We ran HSE06 on BiLiNaTl (P4/nmm, no. 129) (remark: without spin-orbit coupling) and found that its calculated energy gap is 0.4 eV. We ran r2SCAN on AgN₄O₂Pa₃ (R-3m, no. 166) and found that its density is 9.92 g/cc, its energy relative to competing phases is 114 meV atom⁻¹ and its cohesive energy is 6.90 eV atom⁻¹. When CdCs₂F₆Hg (Fm-3m, no. 225) is calculated with PBEsol, the volume per atom is 18 A^3/atom. We ran r²SCAN+rVV10 on BiPdTe₃Y₄ (R3m, no. 160) and found that its enthalpy of formation is -1.3 eV atom⁻¹. We ran r2SCAN on AlCoO₁₂Sc₆ (R-3, no. 148) and found that its shear elastic modulus is 91 GPa and its E is 237 GPa. We ran r²SCAN+rVV10 on (NO)F·4HF (Cc, no. 9) and found that its volume per atom is 11 A^3/atom. We ran r²SCAN+DMFT at 600 K with no U on the anions, paramagnetic, at long wavelengths on MgVO3 (Cmcm) and found that its static electronic refractive index (DFT+DMFT) is 1.90. When O₆PbSrWZn (I-4, no. 82) is calculated with PBEsol, the calculated direct band gap is 3.03 eV.